Task: estimate the RPBE//r²SCAN+rVV10 result for the reaction BCl2* → BCl* + Cl* (decomposition of an adsorbed fragment; the group's Cl moves to a surface Si atom that is two bonds from its site, and its B atom bonds to a surface Ge atom that is two bonds from its site) at the two atoms of one dimer (Si-BCl2 and Si-Cl) on otherwise clean Si0.5Ge0.5(001)-(2×1) coherently strained to Si (−2.0% strain) (lateral cell area of 2.36 nm²) (remark: not checked against measurements; a state with two lone dangling bonds may have a lower, spin-polarized form; one random arrangement of the alloy).
Answer: reaction energy 0.60 eV

Task: estimate the TASK on r²SCAN geometries result for GaP (F-43m) with Se on 6.25% of the P sites (1.5×10²¹ cm⁻³) (periodic array of neutral dopants, at the undoped r2SCAN lattice, no spin-orbit coupling) (remark: the same calculation in HSE06 missed its lab check).
Answer: theoretical band gap change of the undoped host at the same electron concentration in a jellium background -0.051 eV

Task: estimate the r²SCAN+rVV10 result for Sr-Nb co-doped m-Hf0.5Zr0.5O2 (P21/c), 6.25 cat% Sr and 12.5 cat% Nb (stress-free, Hf13Zr13Nb4Sr2O64 SQS supercell, one configuration) (remark: not checked against measurements).
Answer: ΔE vs. Pca2_1 -49.6 meV per formula unit

Q: What does binary-encounter-Bethe (BEB) theory on G0W0 levels//ωB97X-D3(BJ) give for gaseous Mn(MeCp)(CO)3 (name: tricarbonyl(methylcyclopentadienyl)manganese) (remark: not checked against measurements)?
A: The Maxwellian electron-impact ionization rate coefficient at Te = 2 eV is 8.6e-16 m³/s, the Maxwellian electron-impact ionization rate coefficient at Te = 3 eV is 5.6e-15 m³/s, the Maxwellian electron-impact ionization rate coefficient at Te = 5 eV is 3.3e-14 m³/s and the Maxwellian electron-impact ionization rate coefficient at Te = 10 eV is 1.7e-13 m³/s.

Task: estimate the HSE result for oxygen vacancy with incorporated sulfur near the interface between amorphous HfO2 and the amorphous InGaZn4O7 beneath it (at a depth of 0.6 Å in amorphous InGaZn4O7 from interface 1) (remark: one site in one model; a nearby site is lower; a lower state of another sort isn't counted; includes a wider rearrangement of the stack; a lower structure may be missing; the passivant doesn't stay bonded at the defect; an unsure charge correction; not checked against measurements).
Answer: binding energy Eb referenced to an isolated S atom, positive for a bound state, for the Fermi level at the valence band maximum of amorphous InGaZn4O7 10.55 eV and energy released on binding a free S atom, with the Fermi level at mid-gap of amorphous InGaZn4O7 5.60 eV

Task: estimate the harmonic transition-state theory on rev-vdW-DF2 result for the reaction Sc(acac)3* → Sc(acac)2* + acac* on Al/Sc-terminated Al3Sc(111) precovered with 3.4 C2H5 per nm² (2.03 nm² cell, acac: acetylacetonate) (remark: this method missed its lab check on clean surfaces' barriers; the layer rearranges into a higher form than its reference, and a lower one may exist; DFT didn't follow the whole path; may be too fast, as any rise to the separated fragments isn't counted).
Answer: lg(k_fwd/s⁻¹) at 200 °C 4.3, lg(k_fwd/s⁻¹) at 300 °C 5.9 and lg(k_fwd/s⁻¹) at 400 °C 7.0

Q: What does PBE0-D3(BJ)//ωB97X-D3(BJ) give for gaseous CuCl(NMe3) (name: chloro(trimethylamine)copper) (remark: not checked against measurements; the ion is at best metastable)?
A: The vertical electron detachment energy of the weakly bound anionic fragment complex is 1.66 eV.

Task: estimate the r²SCAN result for tantalum diffusion in bulk face-centered cubic iridium (remark: this method missed its lab check).
Answer: E(substitutional Ta) − E(most stable Ta state there) 0.00 eV and relative stability of the Ta_Ir–V_Ir pair (energy above the most stable Ta state there) 1.54 eV

Task: estimate the LDA result for HfO2:(Y,F) in the polar Pca2₁ phase, 3.12% cation-site Y and 1.56% anion-site F (0 GPa, Hf31YO63F quasirandom supercell, single configuration, single domain, 1-axis on the long axis, 3-axis on the polarization vector as defined from cubic fluorite) (remark: not checked against measurements).
Answer: piezoelectric stress constant e33 -1.44 C/m², piezoelectric stress constant e31 -1.24 C/m², piezoelectric stress constant e32 -1.34 C/m², piezoelectric stress constant e15 -0.16 C/m² and piezoelectric stress constant e24 0.70 C/m²

Task: estimate the optB88-vdW//rev-vdW-DF2 result for the reaction SiH3Cl* → SiH3* + Cl* on Si-terminated tetragonal WSi2(112) precovered with 14.5 Si per nm² (1.24 nm² cell) (remark: the same calculation in rev-vdW-DF2 missed its lab check on clean surfaces' barriers; the surface itself rearranges; the search may have missed a lower arrangement of the layer).
Answer: reverse reaction barrier with respect to separately adsorbed products 2.28 eV

Q: What does harmonic transition-state theory on r²SCAN+rVV10//rev-vdW-DF2 give for the reaction Hf(CH3O)(MeCp)2* → Hf(MeCp)2* + CH3O* on Si-terminated HfSi(210) (axes b < c < a) (remark: the same calculation in rev-vdW-DF2 missed its lab check on barriers)?
A: The lg(k_fwd/s⁻¹) at 200 °C is -0.5, the lg(k_fwd/s⁻¹) at 300 °C is 2.0, the lg(k_fwd/s⁻¹) at 400 °C is 3.7 and the log10 kb (s⁻¹ per site, unit coverages) at 300 °C is 9.0.

Q: What does r²SCAN+rVV10 give for 6.25 cat.% Al-doped monoclinic (P21/c) ZrO2 with charge-compensating vacancies on 1.56% of the oxygen sites and the dopants filling consecutive cation planes perpendicular to the c axis of the polar phase (σ = 0, Zr30Al2O63 supercell)?
A: The ρ is 5.659 g/cc and the effective infrared-active mode frequency is 347 cm⁻¹.

Q: What does PBEsol ΔSCF on r²SCAN geometries give for a W atom (bonded to 1 O at 2.03 Å, 8 W at 2.58 to 3.26 Å and 1 Al at 3.22 Å; 2.1 Å from the defect's centre; in the electrode's outer plane) at an O vacancy (1.4 Å outside the electrode's outer plane) in a stack of amorphous Al2O3 between W(110) electrodes with 6.2 more O per nm² (remark: atoms' shifts narrowly missed their lab check; one small model of the interface; the stack has a lower, rebuilt form)?
A: The W 4f chemical shift relative to the same atom in the absence of the defect is -0.32 eV, the W 4f core-level shift in the initial-state approximation, with respect to the same atom in the absence of the defect is -0.37 eV and the final-state (screening) contribution to the W 4f binding energy shift relative to the same atom in the defect-free structure is 0.05 eV.

Task: estimate the ωB97M-V//ωB97X-D3(BJ) result for gaseous Mo(PH3)⁻ (in loosely held pieces, anion of: (phosphine)molybdenum).
Answer: spin multiplicity of the ground state 6

Q: What does HSE06-D3(BJ)//r²SCAN+rVV10 give for the reaction Ag* + Cl* + C2H6(g) → Ag vacancy + Ag(C2H5)(g) + HCl(g) at a top Ag atom (originally bonded to 4 Cl) on AgCl(100) (1.81 nm² cell) (remark: r2SCAN+rVV10 missed its lab check on which materials etch; the whole slab distorted, so it may not be the real surface)?
A: The energy of the overall reaction per atom removed is 4.48 eV.

Task: estimate the r²SCAN result for an O atom (bonded to 1 In and 2 Ga; 3.63 Å from the defect) at an O vacancy (charge +2; the missing O was bonded to 1 In, 2 Ga and 1 Zn; nearest metals In at 2.0 Å, Ga at 2.3 Å, Zn at 2.4 Å, Ga at 2.4 Å and In at 2.7 Å) in amorphous phase of In-Ga-Zn-O with 1:3:2 cation stoichiometry (remark: such values missed their lab check; a learned potential made the glass; includes a lasting rearrangement of the glass).
Answer: ¹⁷O quadrupolar coupling constant C_Q 4.11 MHz and electric field gradient asymmetry parameter 0.34